Within ωB97X-D3(BJ), gaseous GaH(OMe) (name: hydrido(methoxo)gallium) is found to have a Ga-H distance (center to ligand) of 1.595 Å, a Ga-O distance of 1.790 Å and a H-Ga-O angle of 113 degrees.
gaseous GaH(PH3)⁻ (doublet, anion of: hydrido(phosphine)gallium) was studied in ωB97X-D3(BJ), where its Ga-H distance (center to ligand) equals 1.707 Å, its Ga-P distance equals 2.549 Å and its H-Ga-P angle equals 81 degrees.
gaseous GaH2Ph was studied in PBE0-D3(BJ), where its Ga-H distance (centre to ligand) equals 1.556 Å, its Ga-C distance (centre to ligand) equals 1.939 Å, its intrinsic atomic orbital charge on the central Ga equals 0.57 e and its Bader charge on the central Ga equals 1.22 e.
gaseous GaHCl2 (name: dichlorohydridogallium) was studied in ωB97X-D3(BJ), where its Ga-H distance equals 1.540 Å, its Ga-Cl distance (center to ligand) equals 2.124 Å, its Cl-Ga-Cl angle equals 115 degrees and its Cl-Ga-H angle equals 123 degrees.
Within PBE0-D3(BJ), gaseous GaH2(tBu) is found to have a Ga-H distance (centre to ligand) of 1.563 Å, a Ga-C distance (centre to ligand) of 1.985 Å, an intrinsic atomic orbital charge on the central Ga of 0.57 e and a Bader charge on the central Ga of 1.20 e.
gaseous GaH2(NHtBu)⁺ (doublet, cation of: (tert-butylamido)dihydridogallium) was studied in ωB97X-D3(BJ), where its Ga-H distance (center to ligand) equals 1.540 Å, its Ga-N distance equals 1.990 Å, its H-Ga-H angle equals 141 degrees, its smallest H-Ga-N angle equals 109 degrees and its largest H-Ga-N angle equals 110 degrees.
Within ωB97X-D3(BJ), gaseous GaHEt2 (name: diethylhydridogallium) is found to have a Ga-H distance (center to ligand) of 1.580 Å, a Ga-C distance (center to ligand) of 1.973 Å, a C-Ga-C angle of 120 degrees and a C-Ga-H angle of 120 degrees.
Within PBE0-D3(BJ), gaseous GaH3(C2H4) is found to have a Ga-H distance (centre to ligand) of 1.558 Å, a Ga-C distance (centre to ligand) of 2.576 Å, an intrinsic atomic orbital charge on the central Ga of 0.33 e and a Bader charge on the central Ga of 1.14 e.
gaseous GaH(NMe2)⁻ (singlet, anion of: (dimethylamido)hydridogallium) was studied in ωB97X-D3(BJ), where its Ga-H distance (center to ligand) equals 1.718 Å, its Ga-N distance equals 1.944 Å and its H-Ga-N angle equals 94 degrees.
Within ωB97X-D3(BJ), gaseous GaH2(NH3) (name: amminedihydridogallium) is found to have a Ga-H distance (center to ligand) of 1.593 Å, a Ga-N distance of 2.188 Å, a H-Ga-H angle of 119 degrees and a H-Ga-N angle of 97 degrees.